DFT results

| Formula | Space group | System | Functional | Mean electron effective mass [m_e] | experimental value |
|---|---|---|---|---|---|
| monoclinic PbGe2SeTe2 | #8 | - | r²SCAN | 0.45 | - |
| cubic H8N2ClF | #216 | at 7.5 GPa | WC | 0.43 | - |
| rhombohedral CH6BF4N3 | #160 | at 2 GPa | HISS | 1.90 | - |
| SiO2 | P6322 | - | mBJ | 0.64 | SiO2 (amorphous): electron mass 0.5 m_e (film, tunnelling effective mass, thermally grown thin oxide, Fowler-Nordheim tunnelling) |